DFT results

## the Σ37 (43-70) twin boundary in WC-type TaN
LAK + Landauer transport results
remark: the same calculation in r2SCAN missed its lab check on pure metals' clean boundaries; sensitive to the cell, as the crystal has few channels
specific resistance: 835 fΩ m²
mean electron reflection probability: 96.0 %
Landauer conductance per area: 0.001151 ×10¹⁵ S/m²

## interface between two C40 VSi2(0001) slabs with 7 interfacial O atoms per nm², sequence from the lowest layer up, close-packed atomic rows parallel to each other
PBEsol + Landauer transport results
remark: the same calculation in r2SCAN missed its lab check on sharp joins of pure metals; an idealized interface; its magnetic state is unsure; a lower structure may exist
specific resistance: 3.16 fΩ m²
mean electron reflection probability: 58.0 %
Landauer conductance per area: 0.1837 ×10¹⁵ S/m²